compound & space group & case & functional & remark & result \\
\hline
UPt & No. 63 & (001) surface plane, 6.0 Å thick & BEEF-vdW & doubtful: it includes the strain energy of another functional's geometry & specific surface energy 1.35 J m⁻² \\
Ca2IrPd3Ga4 & C222 & - & DFT-PBEsol & - & density of states within about 0.4 eV of the Fermi energy 0.429 states/eV per atom \\
CaSb2F12 & P-1 & sheet, 1 layer & r2SCAN+D3(BJ) & - & calculated minimum direct energy gap 6.271 eV \\
samarium oxysulfide (Sm₂O₂S) & No. 164 & - & DFT-r2SCAN & doubtful: so small a gap may close between the k-points & calculated VBM–CBM gap 0.03 eV \\
Ti₅Pd₂NiSi₈ & No. 6 & Ta_Ti (site 3 of 5), dopant: Ta, 10% & DFT-r2SCAN & - & a-axis lattice constant 6.354 Å; b-axis length 3.702 Å; c-axis lattice parameter 9.811 Å; mean distance between the dopant and its 7 nearest neighbours 2.618 Å; relative change in volume per atom 0.304 % \\
SnGe₁₁ & No. 146 & As_Ge (site 2 of 7), 1/44 substitution & DFT-r2SCAN & - & density of states within about 0.4 eV of the Fermi energy 0.144 states/eV per atom \\
RuNiAl12 & Amm2 & neutral Ni interstitial, 28-atom cell & DFT-r2SCAN & - & density of states within about 0.4 eV of the Fermi energy 0.365 states/eV per atom \\
triclinic CaGe₂O₅ & - & Cu_Ge (site 3 of 3), 1/8 substitution & DFT-r2SCAN & - & total spin moment ms of the cell 3 μ_B; highest spin magnetic moment among all atomic sites 1.010 μ_B \\
Ni2GaP & P21/c & - & DFT-HSE06 & doubtful: it includes the strain energy of another functional's geometry & ΔEf -0.52 eV/atom \\
Ga₆AsSb₅ & No. 146 & Si_Ga (site 4 of 4), 1/12 substitution & vdW-DF2 & doubtful: it includes the strain energy of another functional's geometry & substitution energy E_sub 1.17 eV \\
ScAg₈Zn₄ & No. 12 & - & DFT-PBEsol & - & density of states within about 0.4 eV of the Fermi energy 0.435 states/eV per atom \\
Ag₂BiSbF₈ & No. 139 & - & DFT-r2SCAN & - & ΔEf -2.05 eV/atom \\